First-principles data

We ran Boltzmann transport with scattering in proportion to the density of states (r2SCAN's bands fitted to HSE06's, with spin-orbit coupling) on Ga2GeTe (I-42d) (temperature: 900, bands: hse06, doping: 19) and found that its S (n_e = 10¹⁹ cm⁻³, T = 900 K, τ⁻¹ ∝ DOS) is -116 μV/K and its Seebeck coefficient α at n_h = 10¹⁹ cm⁻³ and T = 900 K with relaxation time τ ∝ 1/DOS is 284 μV/K. When Lu3Au3Sb4 (I-43d) (temperature: 600, doping: 19) is calculated with r2SCAN's bands with HSE06's correction to the gap (without spin-orbit coupling), the calculated E_CBM − E_VBM of the bands used (negative for an overlap) is 1.00 eV. When anorthite (CaAl2Si2O8) (P-1) is calculated with r2SCAN+rVV10, the incompressibility is 92 GPa. Experimentally, it has a bulk modulus of 84.2 GPa (anorthite, 298 K, adiabatic, Voigt-Reuss-Hill average). We ran r2SCAN on Tm6Ni2Ga (Immm) and found that its D_calc is 9.64 g cm⁻³ and its N(E_F) is 0.74 per eV per atom. When the delafossite LaCuO2 (01-12) surface (R-3m) is calculated with r2SCAN+rVV10, the surface energy per unit area is 0.73 J m-2. We ran r2SCAN on Ca2V2O7 (P-1) and found that its G is 42 GPa and its E is 106 GPa. When tetragonal LiBO2 is calculated with r2SCAN, the max. principal κ_L (300 K, BTE, r2SCAN) is 37.63 W m⁻¹ K⁻¹. When the (310) surface of Zr4CN (I41md) is calculated with r2SCAN, the surface energy per unit area is 1.99 J m-2. We ran r2SCAN, from the optical spectrum on Cu3Cr3Te8 (R-3m) and found that its ħω_p (Drude) is 2.36 eV. We ran r2SCAN on Ag3TeSe (R32) and found that its D_calc is 7.46 g cm⁻³, its formation energy ΔE_cp relative to the most competing phases is 40 meV/atom, its cohesive energy is 2.75 eV atom⁻¹ and its N(E_F) is 0.18 per eV per atom. When the KRh4Sb12 (301) surface (Im-3) is calculated with r2SCAN, the surface energy per unit area is 0.87 J m-2. We ran symmetry alone (an inversion centre) on YAu (Cmcm) and found that its Fermi-surface-averaged spin splitting in r²SCAN is 0.000 meV.